| crystal | space group | method | formation energy from the elements [eV/atom] |
|---|---|---|---|
| Br6 Ce1 Na3 | R3 | r2SCAN+U | -1.97 |
| CsNaNpBr6 | P-31c | r2SCAN+rVV10 | -1.78 |
| Ca2 Cs3 F9 Pb1 | P-3m1 | r2SCAN meta-GGA | -3.39 |
| Ag2 Sc2 Y1 | P4/mbm | r2SCAN meta-GGA | -0.15 |
| MgRhPt3 | Cmcm | r2SCAN meta-GGA | -0.41 |
| Au1 C1 Ir1 Sc2 | P4/mmm | r2SCAN meta-GGA | -0.77 |
| K2BiSi3O9 | R3 | r2SCAN meta-GGA | -2.49 |
| Cs3 Te6 Tl1 U2 | C2/m | r2SCAN+rVV10 | -1.11 |